Simulation summary

Calculations on the (10-17) surface of SbSiTe3 [R-3] (ending in Te over Te (out of SiTe), Si (out of SiTe), Sb, Te and Te, from the bulk band edges) with r2SCAN+rVV10 yield an electron affinity of 4.07 eV.
Calculations on orthorhombic yttrium tungstate(010) surface (terminated by 2 O, with 2 O, W and 2 W beneath, from the bulk band edges) with HSE yield an electron affinity of 4.65 eV.
With r²SCAN, we obtain for CuBaSeF(101) surface [P4/nmm] (Se-terminated, with CuF beneath, from the bulk band edges) an electron affinity of 2.11 eV.
Calculations on the (001) surface of LaSbO4 [P21/c] (ending in O over LaO, from the bulk band edges) with HSE yield an electron affinity of 1.83 eV.
With HSE, we obtain for barium nickel fluoride(110) surface [Cmc21] (F-terminated, with Ba beneath, from the bulk band edges) an electron affinity of 0.49 eV.
With r²SCAN, we obtain for SrGeTeO6(11-22) surface [P312] (O-terminated, with 2 O beneath, from the bulk band edges) an electron affinity of 3.71 eV.
With r²SCAN, we obtain for Sr2SiO3Cl2(110) surface [I4/m] (terminated by a half-occupied layer of Cl, with 2 O beneath, from the bulk band edges) an electron affinity of 1.74 eV.
With HSE, we obtain for orthorhombic perovskite strontium zirconium oxide(010) surface [Pnma] (O-terminated, with Zr beneath, from the bulk band edges) an electron affinity of 1.29 eV.
With HSE, we obtain for CdFe2O4 spinel ferrite(311) surface (terminated by a half-occupied layer of O, with O beneath, from the bulk band edges) an electron affinity of 3.03 eV.
With HSE, we obtain for C6H8ClCuN2(100) surface [C2/c] (terminated by 2 H, with H beneath, from the bulk band edges) an electron affinity of 2.00 eV.
With r2SCAN+U, we obtain for magnesium manganite(110) surface [Cm] (terminated by a half-occupied layer of Mn, with Mn and 4 O beneath, from the bulk band edges) an electron affinity of 2.61 eV.
Calculations on Ba3Sb2O(100) surface [Pbam] (O-terminated, with Ba beneath, from the bulk band edges) with HSE yield an electron affinity of 1.05 eV.
With r2SCAN+U, we obtain for Mn4B2S6O25(10-10) surface [P-3] (terminated by 2 O, with O beneath, from the bulk band edges) an electron affinity of 3.33 eV.
With r²SCAN, we obtain for ZrCaGeO5(100) surface [P-1] (Ca-terminated, with O beneath, from the bulk band edges) an electron affinity of 0.15 eV.
With r²SCAN, we obtain for ZnCu2O4(311) surface [Fd-3m] (Cu-terminated, with 3 O beneath, from the bulk band edges) an electron affinity of 5.95 eV.
With HSE, we obtain for the (010) surface of CsCeF5 [P21/c] (ending in 2 Cs over 4 F, from the bulk band edges) an electron affinity of 3.51 eV.
Calculations on Nb3O5(102) surface [Cc] (Nb3O5-terminated, with Nb3O5 beneath, from the bulk band edges) with HSE yield an electron affinity of 4.02 eV.
Calculations on the (100) surface of SnGe2O6 [C2/c] (ending in O over O and Ge, from the bulk band edges) with HSE yield an electron affinity of 4.73 eV.
With HSE, we obtain for copper(II) hexafluorotitanate(010) surface [P-1] (F-terminated, with 2 F beneath, from the bulk band edges) an electron affinity of 5.56 eV.
Calculations on MgSb4Te7(0001) surface [P-3m1] (Te-terminated, with Sb, Te and Mg beneath, from the bulk band edges) with HSE yield an electron affinity of 4.12 eV.
Calculations on the (101) surface of Sr3Ti2O5F4 [I4/mmm] (ending in F over TiO, from the bulk band edges) with r²SCAN yield an electron affinity of 4.65 eV.
Calculations on C8H8BF2LiN2O4(010) surface [P21/m] (terminated by O (out of ON), with O, C, LiBF2, C, O, ON, C, 2 H, C, C, 2 H, 2 H, C, C, 2 H, C, ON, O, C, LiBF2, C, O, ON and C beneath, from the bulk band edges) with HSE yield an electron affinity of 4.00 eV.
Calculations on Na2MnS2O8(111) surface [C2/c] (Na-terminated, with O beneath, from the bulk band edges) with r2SCAN+U yield an electron affinity of 0.46 eV.
With HSE, we obtain for AlMgON(110) surface [Pca21] (AlN-terminated, with AlN beneath, from the bulk band edges) an electron affinity of 2.14 eV.